First-principles data

We ran HSE06 on SrCa3Zr4O12 in Pm (remark: doubtful: it includes the strain energy of another functional's geometry) and found that its energy of mixing from SrZrO3 and CaZrO3 in the Pnma structure is 6.691 meV/atom.